Calculated properties

Task: estimate the r2SCAN+rVV10 result for CsMoO3 [P2_1/m, #11].
Answer: magnetic moment 0.20 μB/atom

In experiments on FePd3 (Cu3Au type, Pm-3m), the saturation moment per atom is 1 μB (approximate value).
Task: estimate the r²SCAN result for FePd3 [R-3m].
Answer: magnetic moment 1.02 μB/atom

Q: What does BLYP give for the CoPd2 (001) surface [Immm, #71] (t_film = 12.1 Å)?
A: The magnetic moment is 0.89 μB/atom.

Q: What does GGA-PBEsol give for Fe5Ge [P-3m1, #164]?
A: The magnetic moment is 1.64 μB/atom.

Q: What does r²SCAN give for the Mn2FeSn (110) surface [F-43m, #216] (t_film = 8.4 Å)?
A: The magnetic moment is 2.57 μB/atom.

Q: What does r²SCAN give for the TiCo3Al2 (110) surface [P4/mmm, #123] (t_film = 4.1 Å)?
A: The magnetic moment is 0.31 μB/atom.

Task: estimate the HSE result for the Pd3NiCu2 (110) surface [P4/mmm, #123] (t_film = 6.2 Å).
Answer: magnetic moment 0.29 μB/atom

Task: estimate the GGA-PBEsol result for La2Mn4RhB4 [Fmmm, #69].
Answer: magnetic moment 0.52 μB/atom

Task: estimate the r2SCAN+rVV10 result for the (10-10) surface of LiTl2TiCl6 [R-3] (4.0 Å film).
Answer: magnetic moment 0.10 μB/atom

Q: What does r²SCAN give for FeCo4Pd5 [Pmmm, #47]?
A: The magnetic moment is 1.28 μB/atom.

Q: What does r2SCAN+rVV10 give for the (001) surface of Co3PdNi [Cmcm] (8.1 Å film)?
A: The magnetic moment is 1.37 μB/atom.

Q: What does r²SCAN give for VNiPtSi3 [I212121]?
A: The magnetic moment is 0.16 μB/atom.